Computed values

magnesium zinc tungsten arsenide (MgZn₂WAs₄) (I4̄2m) by r2SCAN meta-GGA => density 5.574 g/cm³, mean distance to the nearest neighbour 2.439 Å, lattice constant a 5.830 Å, lattice constant c 11.19 Å, mean distance from the As site to its 4 nearest neighbours 2.495 Å
ScFe4Au (F-43m) by r2SCAN meta-GGA => energy of formation -0.1 eV per atom